Simulation summary

Within DD-PBE0 on HSE06 geometries, a substitutional silver impurity in carbon (space group No. 227) (charge -1, spin 1, about C3v symmetry, nucleus: C with 4 C at 1.52 to 1.55 Å, 3.93 Å from the atom with the most spin, mean of 6 alike) is found to have an A_iso(¹³C) of 17.3 MHz, a dipolar ¹³C hyperfine coupling constant T (A∥ = a_iso + 2T) of 1.89 MHz and a Voronoi atomic spin population ρ of 0.030 electrons.